Simulation summary

Task: estimate the r2SCAN+rVV10 result for a CuLaP2Se6 monolayer with the CuInP2S6 prototype structure (in a form with the mobile ion in the middle plane, moved towards the phosphorus, on the polar form's lattice) (remark: not checked against measurements).
Answer: energy relative to the polar form 108.67 meV per 10-atom cell

Task: estimate the DFT (r2SCAN) result for a CuInP2S6-type monolayer of CuInP2Se6 (at -4% biaxial strain, in a form with the mobile ion in the middle plane, moved towards the other metal, on the polar form's lattice) (remark: not checked against measurements).
Answer: energy relative to the polar form 10.08 meV per 10-atom cell

Task: estimate the DFT (r2SCAN) result for a CuScP2Se6 monolayer with the CuInP2S6 prototype structure (with no polar displacement, on its own relaxed lattice) (remark: not checked against measurements).
Answer: energy relative to the polar form 97.07 meV per 10-atom cell

Task: estimate the DFT-PBEsol result for a CuInP2S6-type monolayer of CuYP2Se6 (in a form with no polar shift, on its own relaxed lattice) (remark: not checked against measurements).
Answer: energy relative to the polar form 35.85 meV per 10-atom cell